Task: estimate the DFT-PBE result for Ga$_{6}$WTa (space group C2/m).
Answer: formation energy -0.01 eV per atom

Q: What does DFT (LDA) give for PbSiBiSb (space group R3m) (remark: without LO-TO splitting)?
A: The highest zone-center phonon frequency is 379 cm⁻¹.

Task: estimate the DFT-PBEsol result for ZnMnCa$_{2}$O$_{6}$ (space group P4/mmm).
Answer: net magnetic moment 0.20 μB per atom

Q: What does rev-vdW-DF2 give for a 2D sheet of GeSb$_{2}$S$_{4}$ (remark: doubtful: the gap is so narrow that the bands may be crossed or inverted)?
A: The calculated smallest direct gap is 0.413 eV.

Task: estimate the DFT-PBE result for YNbO2S2 (space group P-4m2).
Answer: volume 16.8 Å³ per atom

Task: estimate the HSEsol result for matlockite-type BaFI (-0.75% uniaxial strain along [110]).
Answer: calculated band gap 5.01 eV

Q: What does MACE-MPA-0 (machine-learned potential) give for Al$_{5}$InN$_{6}$ (space group Cm)?
A: The volume is 11.4 Å³ per atom.

Task: estimate the rSCAN result for Co$_{6}$CaGe$_{3}$Si$_{3}$ (space group P$\bar{6}$m2) (at 3 GPa).
Answer: density of states within about 0.4 eV of the Fermi level 0.505 states/eV per atom

Task: estimate the MACE-MPA-0 (machine-learned potential) result for Zn$_{2}$MgCd$_{3}$O$_{6}$ (space group P31m) (-1% uniaxial strain along [11-20]).
Answer: lowest optical phonon at the zone centre (negative if imaginary) 70.15 cm⁻¹

Task: estimate the PBE+D3(BJ) result for Mo$_{2}$Ta$_{2}$S$_{5}$Te$_{3}$ (space group Cm).
Answer: volume 20.3 Å³ per atom

Task: estimate the SCC-DFTB (tight binding) result for BC8 Si (+1.5% biaxial strain in the (001) plane).
Answer: energy relative to the unstrained cell 5.597 meV/atom and mean in-plane stress, positive in tension 3.154 GPa

Task: estimate the DFT-PBE result for GeHf2N4 (space group Pm) (remark: doubtful).
Answer: hole mass (harmonic mean over directions) 2.295 m_e